Calculated properties

formula & space group & method & rms Fermi velocity [10⁵ m/s] & plasma frequency ω_p along a [eV] & plasma frequency ω_p along b [eV] & plasma frequency ω_p along c [eV] \\
\hline
AlCo4Mn3 & I4/mmm & DFT-r2SCAN & 2.27 & 2.44 & 2.44 & 2.13 \\